{"compound": "AlPd2Zr3", "space_group": "P4/mmm, #123", "system": "Hf-on-Zr substitution (next to 4 Al, 4 Pd and 4 Zr), 1/12 substitution", "method": "HSE06", "substitutional energy [eV]": 0.2}
{"compound": "anti-post-perovskite V3PN(110) slab", "system": "film thickness 8.8 Å", "method": "PBEsol", "surface formation energy [J m⁻²]": 2.5}
{"compound": "Mo3ZrS6Te2", "space_group": "P3m1, #156", "system": "neutral Mo antisite on the Te site (site 1 of 2), 36-atom cell, chemical potentials of the pure elements", "method": "PET-OMat-S (machine-learned potential)", "remark": "doubtful: it includes the strain energy of another functional's geometry", "formation enthalpy [eV]": 3.5}
{"compound": "Ti4Rh5Cu", "space_group": "P4/mmm", "method": "r2SCAN", "electronic density of states near the Fermi level (within about 0.4 eV) [states/eV per atom]": 0.814}
{"compound": "Zn2CdMg2S5(100) slab", "space_group": "I-4m2, #119", "system": "film thickness 3.9 Å", "method": "r2SCAN", "ionization potential (IP) [eV]": 6.3}
{"compound": "Cu2InGaSe2Te2", "space_group": "C2", "system": "(100) surface, 11.8 Å film", "method": "PBEsol", "electron affinity [eV]": 3.9}
{"compound": "ZrTeS4", "space_group": "P2/m, #10", "system": "2D sheet, 1 ML", "method": "r²SCAN+rVV10", "E_form [eV per atom]": -0.9}
{"compound": "NiFe3Mn", "space_group": "R3m, #160", "method": "PBEsol", "remark": "doubtful", "total magnetic moment per atom [μ_B/atom]": 0.1}
{"compound": "SnPbSTe(010) slab", "space_group": "Cm, #8", "system": "film thickness 10.7 Å", "method": "HSE06", "surface formation energy [J m⁻²]": 0.3}
{"compound": "Cs4TlBi3", "space_group": "Pmm2", "method": "N12", "electronic density of states near the Fermi level (within about 0.4 eV) [states/eV per atom]": 0.486}
{"compound": "Pb4Ni3La4", "space_group": "R3, #146", "system": "K-on-La substitution (7-fold site), 1/12 substitution", "method": "HSE06", "substitutional energy [eV]": 1.6}
{"compound": "CuCs5As2", "space_group": "R-3m, #166", "method": "DD-RSH-CAM", "remark": "doubtful: the step to a band edge, which was taken from another method's bands, may not hold here", "computed largest Eg near the Fermi energy [eV]": 1.602, "computed E_gap (HOMO-LUMO) [eV]": 1.602}
{"compound": "Cu5Si", "space_group": "Cm, #8", "system": "Al-on-Si substitution, 1/6 substitution", "method": "HSE06", "substitutional energy [eV]": -0.6}
{"compound": "Zr4MgSe8", "space_group": "C2/m, #12", "system": "Te-on-Se substitution (site 1 of 3), 1/16 substitution", "method": "PBEsol", "substitutional energy [eV]": 0.8}
{"compound": "Ba2PI(11-20) slab", "space_group": "R-3m, #166", "system": "film thickness 4.7 Å", "method": "HSE06", "ionization potential (IP) [eV]": 3.5}
{"compound": "SbPbF7", "space_group": "P-1, #2", "system": "Sn-on-Pb substitution, 1/4 substitution", "method": "PET-OMat-S (machine-learned potential)", "remark": "doubtful: it includes the strain energy of another functional's geometry", "substitutional energy [eV]": 0.4}
{"compound": "GaPtBa", "space_group": "P213, #198", "system": "neutral Ga-site vacancy, 24-atom cell, chemical potentials of the pure elements", "method": "PBEsol", "formation enthalpy [eV]": 2.1}
{"compound": "ZnPd5Hf", "space_group": "P4/mmm, #123", "system": "neutral Zn antisite on the Hf site, 28-atom simulation cell", "method": "vdW-DF2", "electronic density of states near the Fermi level (within about 0.4 eV) [states/eV per atom]": 0.505}
{"compound": "AuNb2Ta3(101) slab", "space_group": "P4/mmm, #123", "system": "film thickness 12.6 Å", "method": "r2SCAN", "computed band-gap energy [eV]": 0.0}
{"compound": "PtSn2Se6", "space_group": "P-31m, #162", "system": "2D sheet, number of layers: 2", "method": "optB88-vdW", "cleavage energy Ecl [J m⁻²]": 0.4}
{"compound": "tetragonal Cr2B(100) slab", "system": "film thickness 7.6 Å", "method": "PBEsol", "surface formation energy [J m⁻²]": 4.7}
{"compound": "Sc2AsSe", "space_group": "P63/mmc, #194", "method": "PET-OMAD-S (machine-learned potential)", "B0 [GPa]": 84}
{"compound": "NbCs2SeCl5", "space_group": "I4mm, #107", "system": "Br-on-Se substitution, 1/4 substitution", "method": "HSE06", "remark": "doubtful", "computed largest Eg near the Fermi energy [eV]": 1.520}
{"compound": "Mg2Pd5Au5", "space_group": "C2/m", "system": "neutral Pd vacancy (next to 8 Au, 2 Mg and 2 Pd), 36-atom cell, from the pure elements", "method": "HSE06", "remark": "doubtful: it includes the strain energy of another functional's geometry", "formation enthalpy [eV]": 1.4}
{"compound": "CsRbNb2N4", "space_group": "F-43m", "method": "PBEsol", "B0 [GPa]": 101}
{"compound": "Y4As3Te", "space_group": "P63/mmc, #194", "system": "neutral As-site vacancy (site 1 of 2), 48-atom cell, chemical potentials of the pure elements", "method": "rev-vdW-DF2", "remark": "doubtful: it includes the strain energy of another functional's geometry", "formation enthalpy [eV]": 3.8}
{"compound": "Co6TiP4", "space_group": "P-6m2, #187", "system": "C-on-P substitution (6-fold site), 1/12 substitution", "method": "r²SCAN+rVV10", "electronic density of states near the Fermi level (within about 0.4 eV) [states/eV per atom]": 0.719}
{"compound": "RhPt2ZnO6", "space_group": "Cmmm", "system": "Pd substituting for Pt, 1 in 6", "method": "r2SCAN", "lattice parameter a [Å]": 7.103, "lattice constant b [Å]": 10.02, "c-axis length [Å]": 3.118, "⟨d⟩ from the doped site to its 6 NNs [Å]": 2.031, "relative change in volume per atom [%]": -0.111}
{"compound": "A15 Cr3Si", "system": "Na-on-Cr substitution, 1/24 substitution", "method": "r2SCAN", "remark": "doubtful", "substitutional energy [eV]": 4.2}
{"compound": "Cu7SrO12", "space_group": "Im-3, #204", "system": "Ni-on-Cu substitution (4-fold site), 1/14 substitution", "method": "r2SCAN", "substitutional energy [eV]": -0.7}
{"compound": "KCaBiI6", "space_group": "P312", "system": "(11-20) surface, 11.8 Å film", "method": "r2SCAN", "electron affinity [eV]": 4.3}
{"compound": "Sc5Sn2Sb", "space_group": "I4/mcm", "method": "AM05", "remark": "doubtful: the average over energy may be far from the value at the Fermi level itself, and can even change the other way", "electronic density of states near the Fermi level (within about 0.4 eV) [states/eV per atom]": 1.172}